Q: What does RPBE give for phosphorus replacing silicon (PSi) in titanium disilicide (TiSi2) (space group Cmcm) (Wyckoff 4c site of Si, shortest interatomic distance 2.38 Å (to Si)) (remark: not checked against measurements)?
A: The formation energy above that of the most favorable P site, at the Ti-rich extreme where the formation energy of a native defect falls to zero is 0.00 eV, the formation energy above that of the most favorable P site, at the Si-rich extreme where the formation energy of a native defect falls to zero is 0.00 eV and the defect formation energy relative to the lowest-energy P site, with chemical potentials halfway between their extremes is 0.00 eV.

Q: What does RPBE give for phosphorus replacing silicon (PSi) in nickel disilicide (NiSi2) (space group Fm-3m) (remark: not checked against measurements; the real crystal may never be dilute in its defects)?
A: The formation energy above that of the most favorable P site, at the Ni-rich extreme where the formation energy of a native defect falls to zero is 0.00 eV, the formation energy above that of the most favorable P site, at the Si-rich extreme where the formation energy of a native defect falls to zero is 0.08 eV and the defect formation energy relative to the lowest-energy P site, with chemical potentials halfway between their extremes is 0.00 eV.

Task: estimate the r²SCAN result for phosphorus displaced off-center from the vanadium lattice site in vanadium disilicide (VSi2) (space group P6_222) (remark: not checked against measurements).
Answer: formation energy above that of the most favorable P site, at the V-rich extreme where the formation energy of a native defect falls to zero 5.81 eV, formation energy above that of the most favorable P site, at the Si-rich extreme where the formation energy of a native defect falls to zero 0.54 eV and defect formation energy relative to the lowest-energy P site, with chemical potentials halfway between their extremes 3.17 eV

Task: estimate the RPBE result for interstitial P in NiAl (space group Pm-3m) (remark: not checked against measurements; may not be converged with the cell's size; may depend on the cell's size).
Answer: formation energy above that of the most favorable P site, at the Ni-rich extreme where the formation energy of a native defect falls to zero 3.60 eV, formation energy above that of the most favorable P site, at the Al-rich extreme where the formation energy of a native defect falls to zero 2.69 eV and defect formation energy relative to the lowest-energy P site, with chemical potentials halfway between their extremes 3.14 eV